Calculated properties

r²SCAN gives a Ga atom (neighbours O at 1.78, 1.80 and 1.82 Å; nearest metal Ga at 2.55 Å; 1.87 Å from the defect) at an O vacancy (charge +1; the missing O was bonded to 3 Ga; nearest metals Ga at 1.9 Å, Ga at 1.9 Å, Ga at 2.2 Å, Ga at 2.9 Å and Zn at 3.4 Å) in InGaZnO4 (amorphous, quench rate = 3 K/ps) (remark: not checked against measurements; a learned potential made the glass; this method's Ga and In couplings were 30 to 70% too small in two measured radicals; the isotropic part lacks core polarization; this form is never the stable one in HSE06) a ⁶⁹Ga isotropic hyperfine coupling constant of 226 MHz, a ⁶⁹Ga principal hyperfine coupling (smallest in magnitude) of 173 MHz, a principal ⁶⁹Ga hyperfine coupling constant of intermediate magnitude of 182 MHz and a ⁶⁹Ga hyperfine principal value (largest in magnitude) of 325 MHz.

r²SCAN predicts that a Ga atom (neighbours O at 1.90, 1.93, 1.94, 1.94, 2.05 and 2.16 Å; nearest metal Ga at 2.99 Å; 4.32 Å from the defect) at an O vacancy (charge +1; the missing O was bonded to 3 Ga; nearest metals Ga at 1.9 Å, Ga at 2.3 Å, Ga at 2.9 Å, Ga at 3.2 Å and Ga at 3.5 Å) in amorphous Ga2O3 (remark: not checked against measurements; a learned potential made the glass; this method's Ga and In couplings were 30 to 70% too small in two measured radicals; the isotropic part lacks core polarization; this form is never the stable one in HSE06) has a ⁶⁹Ga isotropic hyperfine coupling constant of 28.8 MHz, a ⁶⁹Ga principal hyperfine coupling (smallest in magnitude) of 28.3 MHz, a principal ⁶⁹Ga hyperfine coupling constant of intermediate magnitude of 28.5 MHz and a ⁶⁹Ga hyperfine principal value (largest in magnitude) of 29.4 MHz.